Formula; Case; Method; Strain energy per atom [meV atom⁻¹]; Mean biaxial stress (tension positive) [GPa]
zinc blende mercury(II) telluride; under biaxial strain of -4.5% in the (001) plane, other dimensions fixed; MACE-MPA-0 (machine-learned potential); 39.59; -4.141